Relaxed structures from a DFT study of Hg on Zn's site at the threading screw (c-type) dislocation in ZnO (P63mc)

They can include metastable forms and reference structures, such as a clean host or a free molecule. Learned potentials proposed many of the starting structures, and made any amorphous part.

The defect in the dipole's cell (HgO336Zn335, charge +2), relaxed in r2SCAN:
672
Lattice="17.7143 -19.567 2.6031 20.9673 19.567 -2.603 0 0 10.4225" pbc="T T T"
O 27.65 12.124 -1.482
O 18.047 12.11 -1.396
O 16.461 14.883 -1.389
O 21.235 12.128 -1.26
O 24.446 12.134 -1.291
Zn 14.755 10.252 -1.079
O 19.616 14.961 -1.131
O 22.838 14.954 -1.083
Zn 16.392 7.487 -0.867
Zn 27.695 10.244 -0.908
Zn 16.379 12.989 -0.851
Zn 26.071 7.448 -0.785
Zn 18.004 10.237 -0.798
O 21.204 17.762 -0.79
Zn 19.608 7.438 -0.682
Zn 22.844 7.444 -0.655
Zn 21.227 10.244 -0.68
Zn 24.46 10.25 -0.717
Zn 26.088 13.042 -0.695
Zn 24.466 4.644 -0.562
Zn 17.984 4.655 -0.595
Zn 19.609 13.047 -0.636
Zn 22.845 13.044 -0.585
Zn 21.222 4.653 -0.501
Zn 17.962 15.815 -0.489
Zn 21.221 15.83 -0.37
O 35.615 1.864 -0.176
O 5.128 4.651 -0.099
Zn 1.877 0.898 0.131
Zn 5.116 0.89 0.116
O 8.304 4.775 0.092
Zn 14.581 -0.889 0.182
Zn 27.538 -0.86 0.188
Zn 8.315 0.846 0.209
Zn 37.309 0.89 0.205
O 9.773 2.132 0.186
O 34.051 4.64 0.3
Zn 34.046 0.826 0.425
O 32.265 1.792 0.368
O 9.991 7.466 0.413
Zn 16.339 -3.663 0.512
Zn 26.027 -3.676 0.508
Zn 6.726 3.668 0.512
O 11.451 -4.647 0.629
O 11.641 4.655 0.607
O 11.595 10.271 0.551
O 30.944 -4.65 0.661
Zn 30.756 -1.545 0.722
O 30.823 4.645 0.742
Zn 11.536 1.55 0.765
O 13.213 7.476 0.778
Zn 27.595 -6.585 0.918
Zn 13.122 -3.587 0.86
Zn 9.826 3.933 0.939
Zn 8.281 6.585 0.856
O 29.244 7.446 0.927
O 14.808 10.29 0.903
Zn 29.127 -3.953 0.958
O 8.281 -4.614 1.106
O 13.431 2.004 1.086
Zn 32.513 3.677 1.056
O 14.828 4.702 1.13
O 16.422 7.478 1.112
O 27.633 10.244 1.071
O 16.412 13.106 1.12
O 9.955 -1.721 1.23
O 29.218 1.833 1.164
O 27.603 4.65 1.168
Zn 11.539 6.54 1.215
O 26.018 7.449 1.193
O 18.022 10.281 1.179
Zn 11.565 -6.502 1.254
Zn 30.857 -6.526 1.309
O 32.628 -1.962 1.254
O 19.61 7.438 1.297
O 22.821 7.443 1.325
O 21.221 10.27 1.299
O 24.426 10.275 1.262
O 19.622 13.104 1.342
O 26.04 13.092 1.287
Zn 9.949 -9.323 1.396
O 5.098 -4.614 1.418
O 17.986 4.613 1.385
O 24.427 4.616 1.419
Zn 30.918 6.511 1.381
Zn 13.139 9.352 1.372
O 22.826 13.091 1.393
Zn 9.972 -3.701 1.53
O 21.207 4.616 1.479
Zn 29.302 9.316 1.549
Zn 14.733 12.156 1.532
O 17.995 15.922 1.484
Zn 8.348 -6.515 1.625
O 6.708 -1.811 1.598
O 26.063 1.808 1.604
Zn 29.287 3.762 1.615
Zn 14.754 6.596 1.646
O 21.213 15.896 1.606
Zn 32.46 -3.867 1.705
Zn 30.917 1.065 1.707
O 16.342 1.772 1.654
O 19.582 1.806 1.725
O 22.829 1.807 1.727
Zn 13.145 3.844 1.658
Zn 27.678 6.541 1.718
Zn 16.363 9.358 1.693
O 3.488 -1.809 1.764
O 35.65 -1.788 1.803
Zn 26.056 9.317 1.805
Zn 17.978 12.138 1.834
Zn 27.664 12.08 1.758
Zn 16.3 14.959 1.827
Zn 17.969 6.523 1.89
Zn 24.447 6.519 1.94
Zn 19.596 9.32 1.883
Zn 22.831 9.321 1.922
Zn 24.45 12.124 1.941
Zn 6.755 -3.744 2.02
O 21.169 -0.98 2.043
Zn 16.332 3.728 1.986
Zn 26.072 3.735 2.031
Zn 21.211 6.522 1.993
Zn 21.211 12.122 1.972
O 17.905 -0.992 2.066
O 24.403 -0.984 2.058
O 1.875 0.976 2.113
O 5.139 0.983 2.104
Zn 19.575 14.922 2.106
Zn 22.829 14.91 2.148
Zn 3.503 -3.737 2.191
O 14.545 -1.044 2.212
O 27.54 -0.975 2.159
O 8.365 1.012 2.209
Zn 27.71 0.964 2.239
O 37.296 0.977 2.186
Zn 19.579 3.734 2.158
Zn 22.827 3.73 2.168
O 19.564 -3.756 2.345
Zn 8.248 -0.924 2.301
Zn 11.045 -0.636 2.276
Zn 14.631 0.962 2.284
O 22.817 -3.758 2.355
O 30.549 -0.749 2.397
Zn 17.957 0.947 2.437
Zn 24.463 0.954 2.425
O 34.01 0.972 2.41
Zn 21.184 17.692 2.423
O 19.587 -14.92 2.464
O 21.198 -6.534 2.537
O 16.312 -3.753 2.491
O 26.07 -3.754 2.5
Zn 1.874 -0.956 2.521
Zn 5.115 -0.959 2.461
Zn 33.931 -1.049 2.495
Zn 21.205 0.95 2.457
O 6.758 3.757 2.502
O 16.323 -14.925 2.586
O 21.21 -12.123 2.606
O 19.585 -9.33 2.636
O 17.96 -6.533 2.602
O 24.45 -6.538 2.629
Zn 37.292 -0.966 2.554
O 17.964 -12.136 2.65
O 24.427 -12.078 2.719
O 22.818 -9.311 2.661
O 11.542 1.12 2.701
O 14.723 -12.124 2.85
O 16.351 -9.343 2.764
O 26.074 -9.325 2.847
O 14.722 -6.573 2.819
Zn 16.282 -1.809 2.841
Zn 19.546 -1.833 2.775
Zn 22.78 -1.833 2.784
Zn 3.506 1.825 2.83
O 8.355 6.573 2.832
O 27.682 -6.533 2.896
O 13.072 -3.791 2.85
O 29.286 -3.764 2.905
Zn 25.959 -1.825 2.909
Zn 6.721 1.829 2.928
O 9.954 3.851 2.888
Zn 21.212 -15.89 3.014
O 13.106 -9.325 3.034
Zn 21.187 -4.63 3.038
Zn 35.713 1.785 3.025
O 32.486 3.782 3.036
Zn 17.983 -15.888 3.056
Zn 17.966 -4.626 3.107
Zn 24.412 -4.632 3.111
Zn 29.051 -1.819 3.081
Zn 5.106 4.636 3.123
Zn 19.6 -13.086 3.2
Zn 22.813 -13.082 3.236
O 11.483 -12.124 3.164
Zn 19.592 -7.447 3.218
Zn 22.802 -7.43 3.238
O 11.493 -6.512 3.234
Zn 9.82 1.926 3.24
O 11.602 6.507 3.196
Zn 14.763 -15.907 3.271
Zn 16.378 -13.088 3.322
Zn 17.995 -10.277 3.309
Zn 21.203 -10.263 3.262
O 30.914 -6.474 3.293
Zn 14.77 -4.676 3.315
Zn 24.403 -10.227 3.376
O 9.888 -9.317 3.375
Zn 16.392 -7.464 3.35
Zn 26.012 -7.444 3.42
Zn 27.591 -4.639 3.411
Zn 13.188 -1.933 3.41
Zn 8.256 4.692 3.399
O 30.857 6.491 3.363
O 13.209 9.308 3.351
Zn 14.775 -10.261 3.505
O 9.772 -3.837 3.5
Zn 34.181 4.674 3.488
O 29.249 9.303 3.53
O 14.82 12.131 3.51
Zn 13.161 -13.065 3.588
Zn 27.642 -10.23 3.631
O 8.253 -6.549 3.606
O 32.502 -3.66 3.636
Zn 32.69 1.913 3.554
O 13.14 3.595 3.624
O 29.188 3.77 3.599
O 14.787 6.466 3.62
Zn 9.928 7.466 3.631
Zn 13.169 -7.456 3.656
Zn 29.242 -7.42 3.736
O 30.859 1.26 3.681
O 27.622 6.521 3.697
O 16.408 9.297 3.67
O 27.634 12.105 3.737
Zn 11.557 -10.263 3.816
Zn 11.547 -4.633 3.829
O 26.027 9.312 3.783
Zn 11.547 10.284 3.784
O 18.031 12.119 3.81
O 16.444 14.964 3.805
Zn 30.814 -4.606 3.908
Zn 11.478 4.658 3.861
O 17.999 6.466 3.868
O 24.427 6.472 3.92
O 19.623 9.29 3.86
O 22.831 9.3 3.901
O 24.443 12.139 3.92
Zn 9.95 -7.46 4.023
O 6.681 -3.648 4.01
O 11.344 -1.355 3.993
O 16.368 3.647 3.964
O 26.033 3.645 4.016
Zn 30.933 4.619 3.963
O 21.217 6.476 3.971
Zn 13.127 7.459 4.024
O 21.232 12.124 3.952
O 19.59 3.673 4.136
O 22.816 3.668 4.146
Zn 29.306 7.438 4.146
Zn 14.752 10.264 4.134
O 19.626 14.949 4.088
O 22.848 14.953 4.128
O 3.464 -3.672 4.17
O 27.627 0.804 4.248
O 8.181 -0.795 4.281
O 14.61 0.839 4.285
Zn 12.786 1.743 4.348
Zn 29.162 1.966 4.319
Zn 14.694 4.622 4.326
Zn 16.352 7.443 4.339
Zn 27.686 10.224 4.312
Zn 16.371 13.057 4.312
Zn 8.27 -4.768 4.385
Zn 9.554 -2.146 4.365
O 5.056 -0.878 4.441
O 17.936 0.889 4.415
O 21.197 0.89 4.437
O 24.439 0.873 4.408
Zn 27.647 4.703 4.41
Zn 26.05 7.46 4.431
Zn 17.982 10.24 4.401
O 21.244 17.759 4.406
Hg 31.764 -1.5 4.549
O 1.838 -0.891 4.5
O 37.259 -0.888 4.53
O 33.951 -0.826 4.499
Zn 19.587 7.436 4.524
Zn 21.215 10.24 4.53
Zn 24.448 10.256 4.495
Zn 26.083 13.05 4.518
Zn 5.101 -4.655 4.644
Zn 17.942 4.641 4.618
Zn 24.447 4.643 4.65
Zn 22.83 7.443 4.557
Zn 19.602 13.036 4.574
Zn 22.84 13.044 4.626
Zn 21.202 4.649 4.708
Zn 17.981 15.825 4.708
O 16.341 -1.876 4.829
O 19.591 -1.876 4.757
O 22.861 -1.879 4.766
O 3.516 1.871 4.812
Zn 16.248 1.858 4.785
Zn 21.231 15.83 4.831
Zn 6.67 -1.875 4.921
O 26.175 -1.866 4.891
Zn 35.588 -1.873 4.941
O 6.818 1.861 4.912
Zn 19.562 1.872 4.943
Zn 26.078 1.853 4.86
O 17.971 -15.822 5.036
O 21.222 -15.819 4.994
O 21.218 -4.651 5.018
Zn 3.463 -1.88 4.999
Zn 22.826 1.866 4.951
O 35.651 1.863 5.018
O 17.962 -4.65 5.087
O 24.493 -4.647 5.095
O 29.544 -1.86 5.053
O 5.154 4.641 5.105
O 14.727 -15.841 5.247
O 19.601 -13.04 5.178
O 22.841 -13.028 5.216
O 21.22 -10.237 5.241
O 19.595 -7.445 5.197
O 22.846 -7.43 5.217
O 10.146 1.882 5.167
O 16.352 -13.045 5.301
O 17.986 -10.261 5.287
O 16.379 -7.486 5.328
O 14.786 -4.773 5.295
Zn 17.977 -0.89 5.289
Zn 21.221 -0.901 5.273
Zn 24.483 -0.896 5.296
Zn 1.888 0.897 5.342
Zn 5.149 0.892 5.332
O 24.459 -10.217 5.353
O 26.1 -7.434 5.396
O 27.773 -4.626 5.383
O 13.322 -2.131 5.386
Zn 27.834 -0.879 5.356
Zn 14.779 -0.845 5.4
Zn 8.489 0.888 5.415
Zn 37.323 0.879 5.42
O 8.409 4.653 5.367
Zn 17.978 -17.744 5.474
O 14.734 -10.237 5.484
O 32.575 2.066 5.543
O 34.131 4.74 5.471
O 13.124 -13.013 5.564
O 27.712 -10.233 5.609
O 13.101 -7.46 5.639
Zn 19.599 -3.678 5.578
Zn 22.837 -3.685 5.581
Zn 34.111 0.83 5.643
O 10.003 7.45 5.61
Zn 19.607 -14.94 5.695
O 29.352 -7.428 5.716
Zn 16.367 -3.665 5.702
Zn 26.076 -3.67 5.732
Zn 6.745 3.664 5.742
Zn 16.39 -14.945 5.818
Zn 21.21 -12.115 5.839
O 11.497 -10.263 5.797
Zn 17.996 -6.481 5.828
Zn 21.211 -6.479 5.771
O 11.449 -4.646 5.827
O 11.63 4.651 5.832
O 11.598 10.251 5.762
Zn 18.003 -12.136 5.884
Zn 19.604 -9.3 5.869
Zn 22.813 -9.282 5.898
Zn 24.441 -6.473 5.865
O 31.015 -4.586 5.903
Zn 24.404 -12.086 5.965
Zn 16.407 -9.332 5.999
O 9.879 -7.463 6.006
Zn 11.555 -1.543 5.965
O 30.832 4.623 5.967
O 13.201 7.448 6.001
Zn 14.798 -12.11 6.074
Zn 26.043 -9.29 6.076
Zn 14.814 -6.579 6.07
Zn 27.671 -6.473 6.108
Zn 13.268 -3.928 6.143
Zn 29.314 -3.584 6.084
Zn 9.958 3.594 6.076
Zn 8.333 6.5 6.051
O 29.24 7.46 6.13
O 14.809 10.256 6.112
Zn 13.168 -9.328 6.264
O 9.661 -1.995 6.312
Zn 30.928 1.647 6.308
O 29.07 1.941 6.319
Zn 32.638 3.894 6.341
O 14.808 4.619 6.299
O 16.408 7.441 6.316
O 27.65 10.283 6.291
O 16.464 12.991 6.29
Zn 11.566 -12.131 6.4
Zn 11.555 -6.529 6.437
O 8.261 -4.691 6.361
O 13.137 1.731 6.416
O 27.584 4.688 6.391
Zn 11.523 6.509 6.45
O 26.016 7.473 6.409
O 18.035 10.228 6.378
Zn 30.871 -6.454 6.534
O 19.617 7.423 6.503
O 22.828 7.44 6.536
O 21.231 10.262 6.51
O 24.433 10.285 6.473
O 26.06 13.107 6.497
Zn 9.953 -9.335 6.605
O 5.101 -4.605 6.624
O 17.989 4.615 6.601
O 24.435 4.609 6.63
Zn 30.91 6.525 6.569
Zn 13.14 9.326 6.58
O 19.638 13.085 6.555
O 22.843 13.092 6.604
Zn 13.116 3.71 6.723
O 21.216 4.611 6.688
Zn 14.752 12.123 6.727
O 18.046 15.917 6.697
O 32.619 -1.666 6.844
O 16.379 1.814 6.781
O 26.093 1.762 6.848
Zn 14.742 6.52 6.819
Zn 29.309 9.33 6.76
O 21.25 15.896 6.811
Zn 8.337 -6.585 6.875
Zn 9.947 -3.835 6.881
Zn 32.495 -3.656 6.859
O 6.748 -1.768 6.893
O 35.767 -1.797 6.929
O 19.598 1.808 6.926
O 22.845 1.798 6.935
Zn 29.245 3.836 6.898
Zn 27.673 6.577 6.944
Zn 16.364 9.322 6.892
O 3.509 -1.803 6.981
Zn 26.071 9.346 7.018
Zn 18.025 12.066 7.049
Zn 17.971 6.524 7.098
Zn 24.455 6.515 7.149
Zn 19.616 9.299 7.094
Zn 22.846 9.319 7.133
Zn 16.481 14.764 7.066
Zn 6.757 -3.723 7.222
Zn 16.334 3.746 7.206
Zn 26.074 3.71 7.232
Zn 21.22 6.515 7.203
Zn 21.236 12.113 7.183
Zn 24.474 12.134 7.152
O 17.952 -0.983 7.276
O 21.219 -0.982 7.255
O 24.498 -0.998 7.275
O 1.886 0.981 7.326
O 5.165 0.994 7.316
Zn 19.632 14.901 7.311
Zn 3.51 -3.733 7.407
O 27.879 -1.088 7.377
O 14.729 -1.004 7.4
O 8.526 1.044 7.447
O 37.294 0.986 7.408
Zn 19.586 3.734 7.362
Zn 22.833 3.724 7.378
Zn 22.866 14.911 7.359
O 17.954 -17.698 7.458
Zn 8.463 -0.961 7.52
Zn 12.028 0.667 7.462
Zn 14.835 0.933 7.489
Zn 27.751 0.909 7.476
O 19.59 -3.751 7.558
O 22.845 -3.762 7.56
Zn 24.467 0.943 7.647
Zn 17.975 0.959 7.633
O 34.024 1.044 7.649
O 19.602 -14.922 7.675
O 21.212 -6.536 7.749
O 16.336 -3.753 7.693
O 26.099 -3.775 7.707
Zn 1.9 -0.951 7.735
Zn 5.138 -0.946 7.686
Zn 34.282 -0.904 7.731
Zn 21.216 0.949 7.665
O 6.769 3.753 7.722
Zn 21.269 17.681 7.653
O 16.346 -14.917 7.798
O 21.225 -12.131 7.818
O 19.596 -9.331 7.848
O 17.973 -6.533 7.809
O 24.458 -6.539 7.842
Zn 37.368 -0.957 7.763
Zn 31.487 -0.528 7.754
O 17.978 -12.133 7.862
O 24.465 -12.127 7.94
O 22.835 -9.327 7.875
O 11.558 -1.097 7.887
O 16.367 -9.33 7.976
O 14.744 -6.561 8.047
Zn 19.592 -1.827 7.988
Zn 22.844 -1.837 7.983
Zn 26.113 -1.83 8.037
Zn 3.525 1.831 8.035
O 8.364 6.57 8.026
O 14.756 -12.086 8.053
O 26.076 -9.344 8.052
O 27.694 -6.578 8.081
O 13.14 -3.841 8.094
O 29.337 -3.816 8.072
Zn 16.372 -1.825 8.113
Zn 6.794 1.809 8.079
O 10.012 3.793 8.067
Zn 21.228 -15.89 8.223
O 13.11 -9.315 8.244
Zn 21.213 -4.63 8.249
O 30.859 1.168 8.231
O 9.982 9.318 8.216
Zn 17.996 -15.89 8.267
Zn 17.993 -4.628 8.308
Zn 24.437 -4.629 8.336
Zn 35.732 1.838 8.263
O 32.492 3.787 8.308
Zn 5.117 4.623 8.344
Zn 19.611 -13.088 8.412
Zn 22.826 -13.093 8.45
O 11.491 -12.112 8.384
Zn 19.604 -7.448 8.428
Zn 22.816 -7.442 8.448
O 11.493 -6.493 8.42
Zn 13.271 -1.915 8.426
O 11.598 6.514 8.431
Zn 14.779 -15.899 8.458
Zn 16.389 -13.081 8.532
Zn 18.005 -10.276 8.524
Zn 21.212 -10.269 8.474
O 30.927 -6.507 8.515
Zn 8.314 4.676 8.534
O 30.848 6.498 8.549
Zn 24.419 -10.263 8.58
O 9.89 -9.292 8.586
Zn 16.414 -7.46 8.578
Zn 26.021 -7.46 8.616
Zn 14.84 -4.679 8.604
Zn 27.634 -4.681 8.558
Zn 29.187 -1.965 8.621
Zn 9.886 1.935 8.63
O 13.207 9.315 8.561
Zn 14.788 -10.233 8.722
O 13.31 3.836 8.694
O 29.251 9.302 8.739
O 14.827 12.117 8.713
Zn 13.202 -12.995 8.812
Zn 27.643 -10.25 8.837
O 8.307 -6.454 8.849
O 32.676 -3.879 8.832
O 9.956 -3.579 8.848
Zn 32.599 1.911 8.797
Zn 34.204 4.678 8.751
O 14.836 6.55 8.8
Zn 13.17 -7.444 8.857
Zn 29.248 -7.439 8.945
O 29.243 3.654 8.866
O 27.645 6.486 8.92
Zn 9.92 7.455 8.852
O 16.428 9.325 8.874
Zn 11.557 -10.245 9.03
Zn 11.538 4.637 9.032
O 26.041 9.306 8.995
Zn 11.533 10.254 8.993
Zn 11.617 -4.644 9.078
Zn 30.871 -4.623 9.086
O 18.016 6.477 9.08
O 24.439 6.471 9.128
O 19.636 9.29 9.074
O 22.839 9.301 9.112
O 6.724 -3.642 9.2
O 11.73 1.346 9.197
O 16.401 3.649 9.196
O 26.046 3.646 9.211
Zn 30.926 4.651 9.189
O 21.231 6.477 9.181
Zn 13.14 7.463 9.218
Zn 9.97 -7.439 9.255
O 31.049 -1.515 9.274
O 19.616 3.673 9.342
O 3.502 -3.671 9.386
O 22.832 3.67 9.356
Zn 29.31 7.444 9.371
O 8.49 -0.838 9.519
O 14.891 0.797 9.469
O 27.698 0.797 9.47
Zn 6.742 -7.43 9.567
Zn 8.405 -4.609 9.556
Zn 10.32 -1.737 9.589
O 18.016 0.877 9.614
O 21.224 0.888 9.645
O 24.456 0.878 9.625
Zn 29.398 1.817 9.585
Zn 13.518 2.147 9.564
Zn 27.689 4.65 9.617
Zn 14.813 4.768 9.577
Zn 32.889 -2.208 9.726
O 1.905 -0.892 9.714
O 5.159 -0.887 9.663
O 37.367 -0.883 9.742
O 34.237 -0.824 9.7
Zn 5.155 -4.638 9.857
Zn 6.852 -1.854 10.024
O 19.541 -1.878 9.969
O 22.791 -1.891 9.962
O 26.01 -1.909 10.016
O 3.498 1.874 10.017
Zn 26.113 1.861 10.04
O 16.249 -1.863 10.097
O 6.748 1.877 10.068
Zn 16.407 1.875 10.104
O 17.974 -15.816 10.247
O 21.227 -15.814 10.202
O 21.184 -4.655 10.228
Zn 3.543 -1.876 10.204
Zn 19.612 1.88 10.166
Zn 22.845 1.873 10.168
O 24.438 -4.664 10.315
O 17.922 -4.646 10.291
Zn 35.79 -1.911 10.257
O 14.728 -15.809 10.443
O 19.593 -13.035 10.39
O 22.833 -13.041 10.428
O 19.57 -7.442 10.408
O 22.817 -7.442 10.426
O 12.917 -1.881 10.353
O 16.348 -13.033 10.512
O 17.965 -10.244 10.502
O 21.204 -10.241 10.452
O 27.61 -4.789 10.538
Zn 17.922 -0.893 10.505
Zn 21.173 -0.903 10.483
Zn 24.395 -0.9 10.496
O 24.434 -10.243 10.557
O 26.039 -7.497 10.595
O 16.332 -7.444 10.553
O 14.669 -4.65 10.573
O 28.988 -2.159 10.595
Zn 17.989 -17.737 10.684
O 14.725 -10.232 10.7
O 13.122 -13.02 10.789
O 13.083 -7.45 10.836
Zn 19.569 -3.681 10.787
Zn 22.8 -3.686 10.795
Zn 19.612 -14.936 10.906
O 29.315 -7.458 10.931
Zn 16.397 -14.931 11.026
Zn 21.208 -12.119 11.049
O 11.493 -10.255 11.008
Zn 17.976 -6.474 11.046
Zn 21.191 -6.482 10.98
Zn 17.998 -12.122 11.094
Zn 19.594 -9.297 11.08
Zn 22.802 -9.293 11.105
Zn 24.414 -6.489 11.069
Zn 24.405 -12.113 11.164
Zn 16.386 -9.301 11.21
O 9.888 -7.448 11.231
Zn 14.796 -12.102 11.295
Zn 26.014 -9.337 11.29
Zn 14.754 -6.494 11.266
Zn 13.161 -9.309 11.476
Zn 11.557 -12.124 11.607
O 17.946 -17.693 12.666
